DFT results

With LDA (SIESTA, unrelaxed, basis: double-ζ polarised, grid ry: 400, mesh ang: 28, transmission mesh ang: 130), we obtain for a coincidence site lattice grain boundary in copper (Σ = 17, (410) boundary plane) a resistance-area product of 0.127 fΩ m².